Crystal; Symmetry; experiment; Method; Result
AgGa2AsS2; I-4m2; -; r2SCAN; "D_calc 4.85 g cm⁻³; energy relative to the most stable decomposition products 43 meV/atom; cohesive energy of the solid 3.42 eV atom⁻¹"
BeTe (beryllium telluride); P63mc; "BeTe (F-43m): cohesive energy 661 kJ/mol (heats of formation); BeTe (zincblende, F-43m): density 5.09 g/cm³ (calculated density)"; r2SCAN; "D_calc 5.01 g cm⁻³; energy relative to the most stable decomposition products -463 meV/atom; cohesive energy of the solid 3.50 eV atom⁻¹"
V-Tc-Ni compound V4Tc3Ni; Im-3m; -; r2SCAN; "D_calc 8.66 g cm⁻³; energy relative to the most stable decomposition products 77 meV/atom; DOS at EF 0.85 per eV per atom"
ordered Ga1.5Al1.5O4; Cm; -; r2SCAN; "D_calc 4.13 g cm⁻³; energy relative to the most stable decomposition products 38 meV/atom; cohesive energy of the solid 5.61 eV atom⁻¹"
manganese niobium telluride (MnNbTe); F-43m; -; r2SCAN+rVV10; "D_calc 8.75 g cm⁻³; energy relative to the most stable decomposition products 259 meV/atom; cohesive energy of the solid 4.37 eV atom⁻¹"
zirconium oxide (Zr3O2); Amm2; -; PBEsol; "D_calc 6.88 g cm⁻³; energy relative to the most stable decomposition products 40 meV/atom; DOS at EF 0.21 per eV per atom"
magnesium vanadium oxide (MgV6O15); Cm; -; r2SCAN; "D_calc 3.55 g cm⁻³; energy relative to the most stable decomposition products 52 meV/atom; cohesive energy of the solid 5.84 eV atom⁻¹; DOS at EF 0.13 per eV per atom"
thulium tantalum boride (TmTa5B12); Immm; -; r2SCAN; "D_calc 11.83 g cm⁻³; DOS at EF 0.257 per eV per atom"
Mg2ZrAlB8; P2/m; -; r2SCAN; "D_calc 3.63 g cm⁻³; energy relative to the most stable decomposition products 131 meV/atom; cohesive energy of the solid 5.46 eV atom⁻¹; DOS at EF 0.11 per eV per atom"
Tl3InSb2Te2Se4; C2/m; -; r2SCAN; "D_calc 7.08 g cm⁻³; energy relative to the most stable decomposition products 21 meV/atom; cohesive energy of the solid 2.79 eV atom⁻¹"
Nb4PTe4; Pbam; -; r2SCAN+rVV10; "D_calc 6.46 g cm⁻³; energy relative to the most stable decomposition products -36 meV/atom; cohesive energy of the solid 5.24 eV atom⁻¹; DOS at EF 0.30 per eV per atom"
Sc18C2O6N9H; Pmmm; -; r2SCAN; "D_calc 4.27 g cm⁻³; energy relative to the most stable decomposition products 35 meV/atom; cohesive energy of the solid 6.51 eV atom⁻¹; DOS at EF 0.25 per eV per atom"